DFT results

With r2SCAN+SOC, we obtain for an As$_\text{Sn}$ center (next to 1 Si and 3 Sn) in SnSi$_2$ (C2/m) (25% As) an electronic density of states near the Fermi level (within about 0.4 eV) of 0.240 states/eV per atom.
With r2SCAN meta-GGA, we obtain for ordered Zr$_{0.4}$Ti$_{0.6}$N (R$\bar{3}$m) an electronic density of states near the Fermi level (within about 0.4 eV) of 0.375 states/eV per atom.
Calculations on V3BiSb (R-3m) with rev-vdW-DF2 yield an electronic density of states near the Fermi level (within about 0.4 eV) of 0.920 states/eV per atom.
With GFN1-xTB (tight binding), we obtain for Si$_4$CGe$_3$ (R3m) an electronic density of states near the Fermi level (within about 0.4 eV) of 0.090 states/eV per atom.
Calculations on P substituting for Si (site 1 of 4) in GeSi4C4Sn (Cm) (1 in 12) with DFT (PBE) (remark: doubtful) yield an electronic density of states near the Fermi level (within about 0.4 eV) of 0.136 states/eV per atom.
With r2SCAN meta-GGA, we obtain for a neutral V$_\text{Al}$ center (next to 8 Al, 3 Ti and 1 W) in TiWAl$_6$ (C2/m) (24-atom cell) an electronic density of states near the Fermi level (within about 0.4 eV) of 0.358 states/eV per atom.
Calculations on a neutral B vacancy (site 2 of 2) in TiNbB2 (Amm2) (28-atom cell) with rev-vdW-DF2 yield an electronic density of states near the Fermi level (within about 0.4 eV) of 0.479 states/eV per atom.
With r2SCAN meta-GGA, we obtain for TaWTe4 (P-6m2) an electronic density of states near the Fermi level (within about 0.4 eV) of 0.411 states/eV per atom.
With WC, we obtain for Nb$_2$CN (R$\bar{3}$m) an electronic density of states near the Fermi level (within about 0.4 eV) of 0.325 states/eV per atom.
With MS2, we obtain for a neutral V$_\text{B}$ center in AlB2-type TiB$_2$ (24-atom cell) an electronic density of states near the Fermi level (within about 0.4 eV) of 0.259 states/eV per atom.
With DFT (PBEsol), we obtain for a neutral V$_\text{Hf}$ center in ordered Hf$_{0.5}$Ti$_{0.5}$N (P$\bar{6}$m2) (36-atom cell) an electronic density of states near the Fermi level (within about 0.4 eV) of 0.291 states/eV per atom.
With DFT (PBE), we obtain for InGaAsSb (R3m) an electronic density of states near the Fermi level (within about 0.4 eV) of 0.121 states/eV per atom.
Calculations on α-TiCl3 (R-3) with DFT-LDA yield an electronic density of states near the Fermi level (within about 0.4 eV) of 0.654 states/eV per atom, a degree of spin polarisation around E$_F$ of 78.39 % and a maximum atom-resolved spin moment of 0.845 Bohr magnetons.
With r2SCAN meta-GGA, we obtain for Co$_3$Pt$_2$Ni$_3$ (P$\bar{4}$m2) (under +0.8% of biaxial strain in the (001) plane) an electronic density of states near the Fermi level (within about 0.4 eV) of 0.824 states/eV per atom, a degree of spin polarisation around E$_F$ of -64.66 % and a maximum atom-resolved spin moment of 2.062 Bohr magnetons.
With revTPSS, we obtain for alpha-NiS (P63/mmc) an electronic density of states near the Fermi level (within about 0.4 eV) of 0.709 states/eV per atom.
Calculations on Pb substituting for Bi (site 3 of 3) in PtBi2 (P31m) (16.7% Pb) with DFT (PBE) yield an electronic density of states near the Fermi level (within about 0.4 eV) of 0.445 states/eV per atom.
With DFT-LDA, we obtain for Zn substituting for Al (site 2 of 3) in D023 ZrAl3 (I4/mmm) (16.7% Zn) an electronic density of states near the Fermi level (within about 0.4 eV) of 0.312 states/eV per atom.
Calculations on a Bi$_\text{Te}$ center in a sheet of HfSTe (25% Bi) with RPBE yield an electronic density of states near the Fermi level (within about 0.4 eV) of 0.312 states/eV per atom.
Calculations on a W$_\text{Nb}$ center in ordered Ta$_{0.5}$Nb$_{0.5}$Al$_3$ (Cmmm) (under -0.75% of biaxial strain in the (010) plane ({001} on the underlying tetragonal axes), 1 in 4) with DFT (PBE) yield an electronic density of states near the Fermi level (within about 0.4 eV) of 0.181 states/eV per atom.
With r2SCAN meta-GGA, we obtain for a Pd$_\text{Ni}$ center in Al$_3$Ni$_2$ (R$\bar{3}$m) (12.5% Pd) an electronic density of states near the Fermi level (within about 0.4 eV) of 0.606 states/eV per atom.
With DFT (PBE), we obtain for a Ni$_\text{Si}$ center (next to 4 Si, 3 Ta and 1 Ti) in TiTaSi$_4$ (P$\bar{1}$) (1 in 24) an electronic density of states near the Fermi level (within about 0.4 eV) of 0.335 states/eV per atom.
Calculations on a neutral V$_\text{Zn}$ center in Cu$_2$ZnPbS$_4$ (I$\bar{4}$) (32-atom cell) with PBE+D3 yield an electronic density of states near the Fermi level (within about 0.4 eV) of 0.396 states/eV per atom.
Calculations on Co substituting for Ru (next to 3 Pt and 9 Ru) in Ru2RhPt (P3m1) (25% Co) with revPBE yield an electronic density of states near the Fermi level (within about 0.4 eV) of 1.244 states/eV per atom, a degree of spin polarisation around E$_F$ of -5.40 %, a total spin magnetic moment of the cell of 2.064 Bohr magnetons and a maximum atom-resolved spin moment of 1.651 Bohr magnetons.
With PW91, we obtain for Sn$_2$CGe (P3m1) an electronic density of states near the Fermi level (within about 0.4 eV) of 0.224 states/eV per atom.